First-principles data

Nb$_{12}$Cu$_3$Pb (Fm$\bar{3}$, #202)
functional: HSEsol
DOS near E$_F$ (about ±0.4 eV): 1.006 states/eV per atom

La$_3$RhPt$_2$Sn$_3$(10$\bar{1}$0) slab (P$\bar{6}$2m, #189), 13.1 Å film
functional: r2SCAN+SOC
WF: 2.7 eV

YCu$_4$(001) slab (I4/mmm, #139), 4.4 Å film
functional: r²SCAN
γ$_{surf}$: 1.2 J m⁻²

Hf$_2$Zr$_2$S$_7$Te (Pm, #6), selenium on the sulfur site (site 3 of 7), 1 in 14
functional: r2SCAN+D3(BJ)
DOS near E$_F$ (about ±0.4 eV): 0.134 states/eV per atom